First-principles data

1. OH–graphite(0001) adsorption system, intact molecule, surface coverage 0.77 nm^-2: rev-vdW-DF2//r2SCAN+rVV10 (remark: not checked against measurements) adsorption energy E_ads (negative = exothermic) -0.88 eV
2. Hacac adsorbed on Al-terminated Ni2Al3(10-11), Hacac: acetylacetone (enol): optB88-vdW//rev-vdW-DF2 (remark: the same calculation in rev-vdW-DF2 missed its lab check) E_ads (negative if bound) -2.97 eV, ΔEf (vs. CH4(g), H2O(g), H2(g)) 2.25 eV
3. Mo(acac)3 adsorbed on Mo(110) precovered with 9.1 O per nm², 1.75 nm² cell, acac: acetylacetonate: RPBE//rev-vdW-DF2 (remark: the same calculation in rev-vdW-DF2 missed its lab check on clean surfaces) E_ads (negative if bound) 0.40 eV, adsorption energy relative to that on the clean surface (positive = destabilized) 2.39 eV
4. CH3CHNCH3 adsorbed on Ni/Si-terminated NiSi(010) (axes b < a < c): rev-vdW-DF2 (remark: this method missed its lab check) E_ads (negative if bound) -2.23 eV, ΔEf (vs. CH4(g), NH3(g), H2(g)) 1.23 eV
5. Ti(OiPr)4 adsorbed on bare Si0.5Ge0.5(100), with buckled dimers (p(2×2)), intact molecule, surface coverage 0.41 nm^-2: ωB97M-V//r2SCAN+rVV10 (remark: the same calculation in r2SCAN+rVV10 missed its lab check; one random arrangement of the alloy) adsorption energy E_ads (negative = exothermic) -2.93 eV
6. atomic I adsorbed on Si-terminated NbSi2(10-12) precovered with 7.8 CH3 per nm², 1.53 nm² cell: r2SCAN+rVV10//rev-vdW-DF2 (remark: the same calculation in rev-vdW-DF2 missed its lab check on clean surfaces; the surface itself rearranges; may include a further rebuilding of the surface) E_ads (negative if bound) -2.67 eV, adsorption energy relative to that on the clean surface (positive = destabilized) 0.22 eV
7. HCl* on CoSi2(111) (Si-terminated) with 5.4 N per nm² pre-adsorbed, slab cell with a surface area of 1.12 nm²: RPBE//rev-vdW-DF2 (remark: the same calculation in rev-vdW-DF2 missed its lab check on clean surfaces; the surface itself rearranges; the layer rearranges into a lower form than its reference; an adsorbed state may be short-lived; only a state on top of the layer, and a chemisorbed one may have been missed; may include a further rebuilding of the surface; the layer is metastable) E_ads (negative if bound) 0.01 eV
8. RuO4 on Ru/Si-terminated RuSi(110) (CsCl type) with 4.1 I/nm² precoverage, slab cell with a surface area of 0.97 nm²: optB88-vdW//rev-vdW-DF2 (remark: the same calculation in rev-vdW-DF2 missed its lab check on clean surfaces; the surface itself rearranges; the layer rearranges into a higher form than its reference, and a lower one may exist) E_ads (negative if bound) -4.15 eV, adsorption energy relative to that on the clean surface (positive = destabilized) 1.10 eV
9. Al(acetylacetonato)(CH3)2 on a (111)-oriented Pt substrate, acac: acetylacetonate: RPBE//rev-vdW-DF2 (remark: the same calculation in rev-vdW-DF2 missed its lab check; a bond is so stretched that an adsorbate may be little more than its pieces; some starts fell apart, so it may be short-lived) E_ads (negative if bound) 0.63 eV, formation energy w.r.t. Al(s) + CH4(g) + H2O(g) + H2(g) 6.42 eV
10. Cu(Me-amd) adsorbed on Al-terminated θ-CuAl2(001) precovered with 2.7 CH3CH(CH2)CH3 per nm², 1.46 nm² cell, Me-amd: N,N'-dimethylacetamidinate: optB88-vdW//rev-vdW-DF2 (remark: the same calculation in rev-vdW-DF2 missed its lab check on clean surfaces; the surface itself rearranges; the search may have missed a lower arrangement of the layer) E_ads (negative if bound) -4.60 eV
11. ZrCp(NMe2)3 adsorbed on a free monolayer of MoS2, with one top S in 16 missing, intact molecule, surface coverage 0.72 nm^-2: r2SCAN+rVV10 (remark: not checked against measurements; the gap nearly closes, so it's sensitive to the cell and method) adsorption energy E_ads (negative = exothermic) -0.87 eV
12. SiH3Cl adsorbate on RhSi(011) in the MnP structure type (axis setting b < a < c), Si-terminated and precovered with 12.6 Si atoms per nm², slab cell with a surface area of 1.58 nm²: r2SCAN+rVV10//rev-vdW-DF2 (remark: the same calculation in rev-vdW-DF2 missed its lab check on clean surfaces; the search may have missed a lower arrangement of the layer) E_ads (negative if bound) -0.36 eV
13. CoCp2 adsorbed on Si(100)-(2×1), with one F on each dimer atom, coverage 0.85 per nm², intact: r2SCAN+rVV10 (remark: not checked against measurements; the gap nearly closes, so it's sensitive to the cell and method) adsorption energy E_ads (negative = exothermic) -1.12 eV
14. MoO2Cl2 adsorbed on bare WC(0001), ending in W, coverage 1.14 per nm², intact: rev-vdW-DF2 (remark: the same calculation in r2SCAN+rVV10 missed its lab check; partly dissociated, with a bond stretched by over 18%; at best metastable, as a reacted form is lower in r2SCAN+rVV10) adsorption energy E_ads (negative = exothermic) -4.11 eV
15. Rh(Me-amd)(CO)2 adsorbed on Rh(111) precovered with 10.2 Si per nm², 1.57 nm² cell, Me-amd: N,N'-dimethylacetamidinate: optB88-vdW//rev-vdW-DF2 (remark: the same calculation in rev-vdW-DF2 missed its lab check on clean surfaces; the surface itself rearranges) E_ads (negative if bound) -3.47 eV
16. MoF6 adsorbed on GaN(0001) with NH2 on 3/4 of the top Ga atoms and NH3 on the remaining 1/4, intact molecule, surface coverage 0.95 nm^-2: RPBE-D3//r2SCAN+rVV10 (remark: not checked against measurements; the gap nearly closes, so it's sensitive to the cell and method; the slab has an unscreened polarization field) adsorption energy E_ads (negative = exothermic) -0.51 eV